AlNi3 (space group Pm-3m), V_Al–He complex, He in 12-fold Ni coordination by RPBE on rescaled r²SCAN geometries (remark: not checked against measurements; run without spin, though r2SCAN would give the crystal moments) -> vacancy trapping energy of interstitial helium neglecting zero-point energy (positive when trapping is favorable) 2.71 eV, zero-point-corrected vacancy binding energy E_bind of interstitial He (ZPE from r2SCAN, positive when binding is favorable) 2.69 eV